Calculated properties

HSE run on GeSb2Te4 (GST124) in R3m, Se_Ge, 1 in 4 (remark: doubtful: it includes the strain energy of another functional's geometry) finished: substitution energy = 0.76 eV
HSE run on Sr2Pt4Si3 in I-4m2, (100) surface, 6.2 Å film finished: work function = 3.78 eV